Crystal, Symmetry, Functional, Wavenumber of the most intense infrared band [cm^-1], I_IR of the strongest band [km/mol], sum of IR intensities [km/mol], Highest polar LO phonon frequency [cm^-1]
Gd3SbO7, Cmcm, r2SCAN and HSE06, 262, 1256, 9052, 741
Ba4GaTaO8, Cmmm, DFT-r2SCAN, 359, 2915, 12828, 621
Mg4B6O12Se, I-43m, DFT-r2SCAN, 870, 13427, 21048, 1145
Sr5N2S2, C2/m, r2SCAN+rVV10 and r2SCAN, 325, 1442, 5921, 430